Simulation summary

compound, symmetry, system, theory, remark, formation energy [eV]
ordered Ge0.25Si0.75, "C2, No. 5", "neutral fluorine at an interstitial site, in the silicon-rich limit, using a cell of 24 atoms", SevenNet-l3i5 (machine-learned potential), -, -2.39
GeSb2S4, R3m, "neutral S vacancy (site 3 of 4), 28-atom cell, from the pure elements", rev-vdW-DF2, -, 1.75
ordered TiSi0.875Ge0.125, "P2/m, No. 10", "neutral vacant silicon site (site 1 of 5), 32-atom host supercell, chemical potentials taken from the elemental phases", r2SCAN, -, 2.02
15R-SiC, -, "neutral native carbon interstitial, in the silicon-rich limit, using a cell of 40 atoms", LDA, doubtful: it includes the strain energy of another functional's geometry, 6.72
ordered Ta0.25Nb0.75C, "P-6m2, No. 187", "neutral vacant tantalum site, 32-atom host supercell, chemical potentials taken from the elemental phases", PET-OMat-S (machine-learned potential), -, 4.17
ordered Sn0.5Si0.5O2, "P-42_1m, No. 113", "neutral vacant tin site, 24-atom host supercell, chemical potentials taken from the elemental phases", PBEsol, doubtful: the cell isn't fully relaxed, 10.34
Al2PAs, P-4m2, "neutral P vacancy, 32-atom cell, from the pure elements", PET-OMat-S (machine-learned potential), -, 3.91
InGaAlAs3, "Pmm2, No. 25", "neutral vacant indium site (site 1 of 2), 24-atom host supercell, chemical potentials taken from the elemental phases", LDA, -, 3.32
ordered CuGa0.5Al0.5Se2, "I-4, No. 82", "neutral vacant selenium site, 32-atom host supercell, chemical potentials taken from the elemental phases", PBEsol, -, 2.81
ordered Mo0.5W0.5O3, "P4mm, No. 99", "neutral vacant molybdenum site, 32-atom host supercell, chemical potentials taken from the elemental phases", PBEsol, -, 15.57
pyrite-type ZnSe2, "Pa-3, No. 205", "neutral vacant zinc site, in the zinc-rich limit, using a cell of 24 atoms", MACE-MPA-0 (machine-learned potential), -, 1.45
3R-MoS2, R3m, "neutral S vacancy (site 1 of 2), under +1.5% of biaxial strain in the (0001) plane, 36-atom cell, Mo-rich", SevenNet-l3i5+D3(BJ) (machine-learned potential), -, 1.58
ordered In0.5Ga0.5P0.75Sb0.25, "Cmm2, No. 35", "neutral antimony-on-gallium antisite, 32-atom host supercell, chemical potentials taken from the elemental phases", optB88-vdW, doubtful: it includes the strain energy of another functional's geometry, 2.14
ordered Sn0.2Si0.3Ge0.5, "Cm, No. 8", "neutral vacant silicon site (site 1 of 2), 30-atom host supercell, chemical potentials taken from the elemental phases", AM05, doubtful: it includes the strain energy of another functional's geometry, 2.13
SnGe2SiO8, P2, "neutral Si-on-Ge antisite (site 1 of 2), 24-atom cell, from the pure elements", PBE+D3(BJ), doubtful: it includes the strain energy of another functional's geometry, -2.89
Ni2Zn2SbAs, P4mm, "neutral Sb vacancy, 24-atom cell, from the pure elements", r2SCAN, doubtful: it includes the strain energy of another functional's geometry, 1.07